## montroydite (mercury monoxide) (space group Pnma)
r2SCAN+rVV10 results
average electron effective mass: 1.20 m₀